First-principles data

rev-vdW-DF2 run on reaction Zr(C2H5)I3* + H* → ZrI3* + C2H6* on Al-terminated D023-ZrAl3(110) finished: Zr-C distance in the transition state (breaking bond) = 2.45 Å, C-H distance in the transition state (forming bond) = 1.51 Å, magnitude of the transition state's imaginary frequency (rigid slab) = 900 cm-1, net Bader charge on the adsorbate in the transition state = -1.24 e, zero-point correction to the forward barrier = 0.00 eV